r²SCAN with half a core hole gives an O atom (of a hydroxyl; neighbours Zn at 2.01 Å (which has 4 O), Zn at 2.03 Å (4 O), In at 2.19 Å (6 O); H at 1.004 Å; 1.0 Å from the defect) at interstitial H (charge +1; as a hydroxyl; nearest metals Zn at 2.4 Å, Zn at 2.4 Å, In at 2.6 Å, Zn at 2.7 Å and In at 2.9 Å) in InGaZnO$_{4}$ (amorphous, quench rate = 3 K/ps) (1 eV line broadening, absolute energy scale set by the measured peak of ZnO) (remark: such values missed their lab check; a learned potential made the glass) a photon energy at which the O K-edge absorption cross section first reaches 0.25 Mb of 534.16 eV, an O K-edge XAS centroid (528–548 eV) of 540.22 eV and an O K-edge absorption peak energy (single peak) of 540.1 eV.